Computed values

diamond cubic Si (space group Fd-3m, #227), defect pair of a substitutional Sn atom and a substitutional S atom, lowest formation energy configuration for each q / DD-r²SCAN / relaxation volume in charge state +1 with the Fermi level at the valence band maximum 11.0 Å3 / trace of the relaxation volume tensor for q = +1, EF at the CBM 8.3 Å3 / gradient of formation energy against tensile biaxial strain, (001) plane, charge +1, p-type limit (EF at VBM) -86 meV/% / rate of change of the formation energy with uniaxial-stress tensile strain along [110], q = +1, Fermi energy at the valence band edge, lowest value over orientations -51 meV/% / maximum strain derivative of the defect formation energy over orientations, uniaxial tension along [110], charge state +1, Fermi level at the VBM -30 meV/%
chd* → cyclo[CH2CHCHCHCHCH]* + H* on Ir(111) at a PF3 precoverage of 2.9 nm⁻², 1.03 nm² cell, chd: 1,3-cyclohexadiene / r²SCAN+rVV10//rev-vdW-DF2 (remark: the same calculation in rev-vdW-DF2 missed its lab check on clean surfaces' barriers) / transition-state energy relative to the adsorbed reactant 0.55 eV / ETS(covered) − ETS(clean), both relative to the gas phase 0.38 eV
gaseous NbI5, name: niobium pentaiodide / G0W0@ωB97X-D3(BJ)//ωB97X-D3(BJ) (remark: not checked against measurements) / binding energy of occupied level 7, counted from the highest, with levels of like energy grouped 11.7 eV / binding energy of occupied level 8, counted from the highest, with levels of like energy grouped 11.9 eV / binding energy of occupied level 9, counted from the highest, with levels of like energy grouped 12.3 eV / binding energy of occupied level 10, counted from the highest, with levels of like energy grouped 20.7 eV / binding energy of occupied level 11, counted from the highest, with levels of like energy grouped 21.1 eV / binding energy of occupied level 12, counted from the highest, with levels of like energy grouped 21.6 eV
bilayer of SnSSe (Se-Sn-S from the bottom) on SnSSe (S-Sn-Se from the bottom) sliding from AbC AcB to AbC BaC stacking, sites labeled bottom to top, uppercase for anions and lowercase for cations / rev-vdW-DF2 (remark: the same calculation in r2SCAN+rVV10 missed its lab check; sensitive to the choice of valence shells) / shear DW width (FK model) 3.25 nm